Computed values

Q: What does DFT (r2SCAN) give for a defect pair of Sb at a substitutional site and interstitial Cl in elemental silicon (Si) (total magnetic moment 1 μB for q = +1 and 0 μB for q = 0, metastable configuration at q = +1) (remark: it has rearranged away from the named sites; one charge is never the lowest (negative U); the pair isn't bound at some charges; such values missed their lab check)?
A: The structural relaxation energy of the q = +1 state from the atomic positions of the q = 0 state is 0.14 eV, the S (q = +1, from the q = 0 geometry) is 13, the accepting-mode phonon energy ħΩ for charge state +1, along the +1/0 configuration coordinate is 11 meV, the structural relaxation energy of the q = 0 state from the atomic positions of the q = +1 state is 0.13 eV, the S (q = 0, from the q = +1 geometry) is 12 and the accepting-mode phonon energy ħΩ for charge state 0, along the +1/0 configuration coordinate is 11 meV.

Task: estimate the hybrid DFT (HSE06) result for a substitutional Se impurity at the O site in m-hafnium dioxide (3-fold Hf-coordinated O site, mean distance 2.08 Å, total magnetic moment 1 μB for q = +3 and 0 μB for q = +2) (remark: it has rearranged away from the named sites; one charge is never the lowest (negative U); such values missed their lab check).
Answer: structural relaxation energy of the q = +3 state from the atomic positions of the q = +2 state 1.08 eV, S (q = +3, from the q = +2 geometry) 32, accepting-mode phonon energy ħΩ for charge state +3, along the +3/+2 configuration coordinate 28 meV, structural relaxation energy of the q = +2 state from the atomic positions of the q = +3 state 1.09 eV, S (q = +2, from the q = +3 geometry) 38 and accepting-mode phonon energy ħΩ for charge state +2, along the +3/+2 configuration coordinate 23 meV

Task: estimate the DFT (r2SCAN) result for a defect pair of antisite Si on the N sublattice and the N vacancy in β-trisilicon tetranitride (3-fold Si-coordinated N site (mean distance 1.73 Å) and 3-fold Si-coordinated N site (mean distance 1.74 Å), total magnetic moment 0 μB for q = 0 and 1 μB for q = -1, metastable configuration for q = -1) (remark: one charge is never the lowest (negative U); such values missed their lab check).
Answer: structural relaxation energy of the q = 0 state from the atomic positions of the q = -1 state 0.73 eV, S (q = 0, from the q = -1 geometry) 15, accepting-mode phonon energy ħΩ for charge state 0, along the 0/-1 configuration coordinate 40 meV, structural relaxation energy of the q = -1 state from the atomic positions of the q = 0 state 0.73 eV, S (q = -1, from the q = 0 geometry) 15 and accepting-mode phonon energy ħΩ for charge state -1, along the 0/-1 configuration coordinate 40 meV

Task: estimate the DD-r2SCAN result for interstitial C in alpha-Al2O3 (R-3c) (net spin 1 μB at charge +1 and 0 μB at charge 0, in a metastable form at charge 0) (remark: one charge is never the lowest (negative U); such values missed their lab check).
Answer: structural relaxation energy of the q = +1 state from the atomic positions of the q = 0 state 2.37 eV and structural relaxation energy of the q = 0 state from the atomic positions of the q = +1 state 3.23 eV

Q: What does HISS give for a defect pair of a substitutional Mg impurity at the Si site and the C vacancy in 4H-carborundum (No. 186) (hk configuration, C(h) and Si(k) sites, total magnetic moment 0 μ_B for q = 0 and 1 μ_B for q = -1) (remark: such values missed their lab check)?
A: The structural relaxation energy of the q = 0 state from the atomic positions of the q = -1 state is 0.54 eV, the S (q = 0, from the q = -1 geometry) is 11, the accepting-mode phonon energy ħΩ for charge state 0, along the 0/-1 configuration coordinate is 43 meV, the structural relaxation energy of the q = -1 state from the atomic positions of the q = 0 state is 0.49 eV, the S (q = -1, from the q = 0 geometry) is 10 and the accepting-mode phonon energy ħΩ for charge state -1, along the 0/-1 configuration coordinate is 41 meV.

Task: estimate the hybrid DFT (HSE06) result for a substitutional Hg impurity at the Si site in alpha-quartz silicon dioxide (No. 154) (total magnetic moment 0 μB for q = 0 and 1 μB for q = -1, metastable configuration at q = -1) (remark: a lower electronic state was found; such values missed their lab check).
Answer: structural relaxation energy of the q = 0 state from the atomic positions of the q = -1 state 2.06 eV and structural relaxation energy of the q = -1 state from the atomic positions of the q = 0 state 4.76 eV